Calculations on alpha-gallium oxide with GGA-PBE yield a relative total energy (C2/m phase taken as zero) of 30.47 meV/atom.
Calculations on rutile hafnium oxide (space group P4_2/mnm, no. 136) with r²SCAN yield a relative total energy (C2/m phase taken as zero) of -44.01 meV/atom.
Calculations on ordered Mg0.5Zn0.5O (space group P3m1, no. 156) with r2SCAN+D4 yield a relative total energy (C2/m phase taken as zero) of 20.17 meV/atom.
With SevenNet-l3i5+D3(BJ) (machine-learned potential), we obtain for ordered Mg0.75Zn0.25O (space group Cmmm, no. 65) a relative total energy (C2/m phase taken as zero) of 1.94 meV/atom.
Calculations on PbSnS2 (space group Pmc2_1, no. 26) with vdW-DF-cx yield a relative total energy (C2/m phase taken as zero) of 5.14 meV/atom.
With r²SCAN, we obtain for hexagonal Gd2O3 (space group P-3m1) (remark: doubtful: it includes the strain energy of another functional's geometry) a relative total energy (C2/m phase taken as zero) of 10.38 meV/atom.
With GGA-PBE, we obtain for bismuth (space group P6_3/mmc, no. 194) (remark: doubtful: it includes the strain energy of another functional's geometry) a relative total energy (C2/m phase taken as zero) of 82.77 meV/atom.
With MACE-MPA-0 (machine-learned potential), we obtain for SnSi2 (space group I4/mmm, no. 139) a relative total energy (C2/m phase taken as zero) of 275.6 meV/atom.
Calculations on bismuth monoiodide (space group Fm-3m, no. 225) with SCAN (remark: doubtful: it includes the strain energy of another functional's geometry) yield a relative total energy (C2/m phase taken as zero) of 610.8 meV/atom.
With LAK, we obtain for ordered In0.5Ga0.5 (space group Pm-3m, no. 221) (remark: doubtful: it includes the strain energy of another functional's geometry) a relative total energy (C2/m phase taken as zero) of 29.30 meV/atom.
Calculations on niobium dioxide (space group Fm-3m, no. 225) with GGA-PBE (remark: doubtful: it includes the strain energy of another functional's geometry) yield a relative total energy (C2/m phase taken as zero) of 238.0 meV/atom.
With r²SCAN, we obtain for InTe (space group P63/mmc) (remark: doubtful: it includes the strain energy of another functional's geometry) a relative total energy (C2/m phase taken as zero) of -68.25 meV/atom.
Calculations on CoFe (space group R-3m, no. 166) with r²SCAN (remark: doubtful: it includes the strain energy of another functional's geometry) yield a relative total energy (C2/m phase taken as zero) of 170.4 meV/atom.
Calculations on trigonal Se (space group P3221) with PET-MAD-S 1.6 (machine-learned potential) (remark: doubtful: it includes the strain energy of another functional's geometry) yield a relative total energy (C2/m phase taken as zero) of -196.3 meV/atom.
With SevenNet-l3i5 (machine-learned potential), we obtain for tantalum pentoxide (space group Pmmn, no. 59) a relative total energy (C2/m phase taken as zero) of -104.7 meV/atom.
Calculations on ordered Zr0.5Ti0.5N (space group R-3m, no. 166) with MACE-MPA-0 (machine-learned potential) yield a relative total energy (C2/m phase taken as zero) of -9.36 meV/atom.